Calculated properties

Formula, Symmetry, Method, Result, observed
potassium lutetium iodide (K3LuI6), C2, r2SCAN+rVV10, average volume per atom 44.9 A^3/atom, -
iridium platinum silicide (IrPtSi), F-43m, PBE, crystallographic density Dx 15.07 g cm⁻³; signed distance to the hull of all other phases (positive above) -50 meV atom⁻¹; crystal binding energy relative to isolated atoms 6.48 eV/atom; Fermi-level density of states 0.31 per eV per atom, -
Na2RuSbO6, R-3, r2SCAN, average volume per atom 12.6 A^3/atom, -
GdNb2Mo2H4, I4/mmm, r2SCAN, shear modulus 58 GPa; Young's modulus (Y) 155 GPa, -
iron zirconium fluoride (FeZrF6), P-1, r2SCAN+U, net magnetization 0.00 μB/atom, -
potassium nickel bromide (K2NiBr6), Fm-3m, r2SCAN+rVV10, average volume per atom 28.3 A^3/atom, -
Y3Tl2 intermetallic, P4/mbm, r2SCAN, net magnetization 0.00 μB/atom, -
chalcopyrite AgInS2, I-42d, PBE, formation energy -0.44 eV/atom, -
iron osmium arsenide (Fe2OsAs6), Pnnm, r2SCAN, average volume per atom 15.8 A^3/atom, -
CsRbNiO3, Ama2, r2SCAN, calculated energy gap 0.36 eV, -
MgCd2Fe3O8, C2/m, r2SCAN+U, crystallographic density Dx 5.48 g cm⁻³; signed distance to the hull of all other phases (positive above) 41 meV atom⁻¹, -
Hf3Ni2CuAl3 intermetallic, P-62m, r2SCAN, crystallographic density Dx 9.39 g cm⁻³; crystal binding energy relative to isolated atoms 5.36 eV/atom; Fermi-level density of states 0.37 per eV per atom, -
strontium iodate (Sr(IO3)2), C2/c, r2SCAN, crystallographic density Dx 4.60 g cm⁻³; signed distance to the hull of all other phases (positive above) 39 meV atom⁻¹; crystal binding energy relative to isolated atoms 3.47 eV/atom, Sr(IO3)2 (P-1): density = 5.045 g/cm³ (288 K)
Os3As2P4, Pnnm, r2SCAN, average volume per atom 15.5 A^3/atom, -
potassium mercury arsenide (K4HgAs2), R-3m, r2SCAN, formation energy -0.57 eV/atom, -
Mg2CdBi2 intermetallic, R3m, r2SCAN, crystallographic density Dx 5.97 g cm⁻³; crystal binding energy relative to isolated atoms 1.97 eV/atom; Fermi-level density of states 0.087 per eV per atom, -